DFT results

Compound  Symmetry  System  Theory  Remark  Result
Y2Si2O7 (yttrium disilicate)  P2_1/m  -  DFT (r2SCAN)  -  net magnetic moment μ 0.00 μ_B/atom
CoCu3Al4  Im-3m  -  DFT (r2SCAN)  -  ΔHf -0.28 eV per atom
Ga2GeS  I-42d  (110) surface  r2SCAN+rVV10  -  IP 5.14 eV
ZrSiTe4  Cmc2_1  -  vdW-DF3-opt2  -  average volume per atom 28.6 Å3/atom
RuPS  P2_1/c  -  DFT (r2SCAN)  -  G 119 GPa; E 290 GPa
Ni5GeSi(211)  P4/mmm  without spin polarization  DFT (r2SCAN)  -  electron work function 4.74 eV
orthorhombic yttrium chromite  -  -  DFT (r2SCAN)  -  net magnetic moment μ 0.00 μ_B/atom
CuNbO3  C2/m  -  r2SCAN+U  -  bulk elastic modulus 54 GPa
ZnHfO3  R-3c  -  hybrid DFT (HSE06)  -  calculated min. direct gap 5.24 eV; calculated band gap with SOC 5.20 eV; calculated density 8.17 g/cm3; ΔE vs. competing phases 80 meV per atom
Sb8Se3(01-15)  R-3m  -  DFT (r2SCAN)  -  specific surface energy 0.31 J/m^2
Zn4HfTi5O16  Cm  -  r2SCANh  -  average volume per atom 11.1 Å3/atom
CsNdS2  P6_3/mmc  -  hybrid DFT (HSE06)  4f levels left out  calculated energy band gap 3.10 eV
ordered Sn0.25Ge0.75  P-4m2  dilute limit of As doping  DFT (r2SCAN)  -  enthalpy of solution of As 0.28 eV; solution energy of As referenced to its chemical potential at saturation 0.43 eV; ΔV_rel(As) 7.7 Å3; change in heat of solution ΔH_sol on going from the elemental reference to saturation 0.15 eV
RbTlSe3  Cmc2_1  -  r2SCAN+rVV10  -  average volume per atom 31.1 Å3/atom
Sr2MgAg2  C2/c  -  DFT (r2SCAN)  -  calculated density 4.69 g/cm3; ΔE vs. competing phases 10 meV per atom; cohesion energy 2.45 eV per atom; density of states at the Fermi energy 0.54 per eV per atom
BaMg2O3  Immm  no spin  DFT (r2SCAN)  -  average volume per atom 13.4 Å3/atom
Ba2Rh2Sn  C2/c  (100) surface  DFT (r2SCAN)  -  electron work function 2.29 eV
GeSb4Te4  P-3m1  -  r2SCAN+rVV10  -  G 25 GPa; E 61 GPa
ZnInON  Pca2_1  -  hybrid DFT (HSE06)  -  calculated energy band gap 1.34 eV
HfNbO4  C2/m  -  DFT (r2SCAN)  -  bulk elastic modulus 216 GPa
Mn16O3TeF24  I222  -  r2SCAN+U  -  net magnetic moment μ 0.00 μ_B/atom
TiRh2  Cmmm  -  DFT (r2SCAN)  -  weighted surface energy γ̄ (Wulff shape) 2.42 J/m^2; area fraction of the dominant facet family in the Wulff shape 33 %; flatness of the Wulff polyhedron 1.05; equilibrium crystal shape (ECS) elongation 1.01; particle sphericity from the Wulff construction 0.96; formation energy of a 5-nanometer particle -0.488 eV per atom
KOs2O6  I4122  -  r2SCAN+rVV10  -  net magnetic moment μ 0.00 μ_B/atom
SbS2  C2/m  -  rev-vdW-DF2  -  interlayer sliding barrier 3.02 meV/Å^2